optB88-vdW//rev-vdW-DF2 gives the reaction of adsorbed MoOF<sub>4</sub> with adsorbed B to give adsorbed MoOF<sub>3</sub> and adsorbed BF on Mo(110) pre-covered with 23.2 B atoms per nm² (supercell area of 1.12 nm²) (remark: the same calculation in rev-vdW-DF2 missed its lab check on clean surfaces' barriers; the barrier may be too high, as the path starts above the reactants' lowest state; the barrier may be too low, as DFT didn't follow the whole path; DFT didn't follow the whole path) an activation barrier with respect to the separately adsorbed reactants of 0.69 eV. hybrid DFT (HSE06) gives an aluminum interstitial (Al<sub>i</sub>) in 2H-MoTe<sub>2</sub> (space group #194) (remark: this charge state isn't settled) a nearest-neighbor Al-Te distance (charge state +3) of 2.74 Å and a nearest-neighbor Al-Te distance (charge state +2) of 2.76 Å. r²SCAN+rVV10 predicts that Zr(NMe2)4 adsorbed on Ru(0001), with a full layer of H in fcc hollows (adsorbed as the whole molecule, 0.99 per square nanometre) (remark: partly dissociated, with a bond stretched by over 18%; a bond of the surface opens) has a substrate deformation energy E<sub>def</sub>,sub of 2.21 eV, an adsorbate preparation energy of 3.11 eV, an interaction energy of the deformed adsorbate and surface of -7.00 eV and an adsorption energy contribution from nonlocal vdW correlation of -1.25 eV. ωB97X-D3(BJ) predicts that the gas-phase complex formed between MoCl<sub>5</sub> and (CH<sub>3</sub>)<sub>3</sub>CNH<sub>2</sub> before protolysis releases HCl and leaves Mo((CH<sub>3</sub>)<sub>3</sub>CNH)Cl<sub>4</sub> (spin doublet) has a r_Mo–Cl (bond cleaved in the reaction) of 2.27 Å, a MBO of the Mo–Cl bond that breaks in the reaction of 1.13, a r_H–N (bond cleaved in the reaction) of 1.02 Å, a MBO of the H–N bond that breaks in the reaction of 0.95, a distance between the Mo and N atoms that become bonded in the reaction of 2.29 Å and a Mo–N Mayer BO (bond made in the reaction) of 0.44. HSE06-D3(BJ)//r²SCAN+rVV10 predicts that the reaction Hf* + 4 Cl* + 4 HCOOH(g) → Hf vacancy + Hf(HCOO)4(g) + 4 HCl(g) at a top Hf atom (originally bonded to 4 O and 3 Cl) on Cl-covered monoclinic HfO<sub>2</sub>(-111), 9.2 Cl atoms/nm² (1.31 nm² supercell) (remark: r2SCAN+rVV10 missed its lab check on which materials etch; includes the strain of a crowded layer; may include a rearrangement of the surface) has an overall reaction energy per atom removed of 2.12 eV. transition-state theory on RPBE//r²SCAN+rVV10 gives the reaction PH3(g) → PH2* + H* (dissociative adsorption; PH2 goes to the Ga atom and H to the As atom) at the two atoms of one dimer (bare Ga and bare As) on α phase of the clean GaAs(001)-c(4×4) surface (dimer in the middle position of its block, in-plane cell area 1.28 nm²) (remark: r2SCAN+rVV10 missed its lab check on barriers) a log10(rate/s⁻¹) per free site from the gas at 1 Torr, 400 °C of -5.6, a log10(rate/s⁻¹) per free site from the gas at 1 Torr, 550 °C of -4.0, a log10(rate/s⁻¹) per free site from the gas at 1 Torr, 700 °C of -3.0 and a common logarithm of the rate constant in s⁻¹ for the adsorbed reactant to cross the barrier at 400 °C of 3.2. ωB97X-D3(BJ) predicts that the transition state of the gas-phase oxidative addition Ni(CO)3 + CH4 → NiH(CH3)(CO)3 (singlet path) has a magnitude of the imaginary wavenumber of 565 1/cm and a Hirshfeld charge of the first reactant fragment of 0.19 e. RPBE predicts that the Mo vacancy on Mo/Si-terminated A15 Mo3Si(100) (bulk-truncated surface, most stable termination) (remark: not checked against measurements) has an E<sub>form</sub>^eff (T = 300 °C, vs. bulk crystal at exact stoichiometry) of 0.77 eV. r²SCAN + a Boltzmann size-effect model predicts that CrB-type YSi (J ⟂ [100] within the (011) surface plane, single crystal, Fuchs-Sondheimer-type diffuse surfaces with p = 0) (remark: not checked against measurements; its bulk resistivity comes from a calculation that missed its lab check) has a thin-film resistivity at 295 K and 5 nm thickness of 84.3 μΩ·cm, a thin-film resistivity at 295 K and 10 nm thickness of 58.8 μΩ·cm and a thin-film resistivity at 295 K and 20 nm thickness of 46.1 μΩ·cm. r²SCAN+SOC + Boltzmann transport with a constant mean free path gives LaPt<sub>4</sub>In (space group #216) (relaxed using the r2SCAN functional) (remark: the same calculation in r2SCAN missed its lab check; the mean Hall coefficient's sign depends on the scattering that is assumed) an ordinary low-field Hall coefficient R<sub>H</sub> at 295 K (negative for electrons) of 1.30 ×10⁻¹⁰ m³/C. r²SCAN + a Boltzmann size-effect model predicts that LaPd (space group #63) ((111) single crystal, transport along [1-10], fully diffuse surface scattering (p = 0)) (remark: not checked against measurements; its bulk resistivity comes from a calculation that missed its lab check) has a thin-film resistivity at 295 K and 5 nm thickness of 48.2 μΩ·cm, a thin-film resistivity at 295 K and 10 nm thickness of 38.6 μΩ·cm and a thin-film resistivity at 295 K and 20 nm thickness of 33.8 μΩ·cm. LAK ΔSCF on r²SCAN geometries gives an O atom (neighbours Ga at 1.85 Å (which has 4 O), In at 2.14 Å (5 O), In at 2.16 Å (4 O), In at 2.62 Å (6 O); 2.67 Å from the defect) at interstitial H (charge -1; as H on metal; nearest metals In at 1.9 Å, In at 1.9 Å, In at 2.9 Å, Zn at 3.3 Å and Ga at 3.4 Å) in a-InGaZnO (In:Ga:Zn = 2:1:1) (remark: not checked against measurements; a learned potential made the glass; usually not the lowest form at this charge; without the cell's charged background, about 0.2 eV higher per unit of positive charge) an O 1s chemical shift in binding energy, referenced to the average of all O sites in the defect-free film of 0.06 eV. HISS gives an N dangling bond (backed by three Ga) with O in place of the N near the interface of Al2O3 on GaN(0001) (Al<sub>2</sub>O<sub>3</sub>/GaN interface 2, nitrogen-polar (000-1) orientation of the GaN, 1.2 Å into the GaN) (remark: one site in one model; shallow levels aren't counted) a lowest-energy charge state over the entire GaN bandgap of 0.00 e. ωB97M-V//ωB97X-D3(BJ) predicts that the gas-phase dissociative ionization e⁻ + WOCl3 → WCl3⁺ + O + 2 e⁻ (remark: not checked against measurements; a ground state's spin is unsure) has a 0 K thermochemical limit for the reaction of 15.17 eV. DFT (PBEsol) predicts that the band of the antisymmetric C-H stretch of CH3 bonded to O (4 modes per cell) at the reacting site after the step O-H* + Si(nPr)(OMe)3 → O-Si(nPr)(OMe)2* + MeOH on a-SiO<sub>2</sub> terminated by OH at an areal density of 4.1 nm⁻² (1.5 nm² surface cell) (remark: such values missed their lab check in r2SCAN+rVV10; one small patch, and a learned potential made the glass; the product may have lower forms) has an intensity-weighted band center in the harmonic approximation of 3024 1/cm. harmonic transition-state theory on rev-vdW-DF2 gives the reaction NiHCl* → NiCl* + H* on Al/Ni-terminated NiAl(110) (remark: this method missed its lab check on barriers) a log10 of the forward rate constant in s⁻¹ at 200 °C of 10.4, a log10 of the forward rate constant in s⁻¹ at 300 °C of 10.9, a log10 of the forward rate constant in s⁻¹ at 400 °C of 11.3 and a 300 °C reverse rate constant per site at unit coverages, log10(k/s⁻¹) of 11.5.